* Al$_2$BeCo$_3$ (P$\bar{3}$m1): r²SCAN D$_{calc}$ 6.36 g cm⁻³, energy relative to competing phases 31 meV per atom, cohesive energy 4.58 eV atom⁻¹, total density of states (TDOS) at E$_F$ 0.26 per eV per atom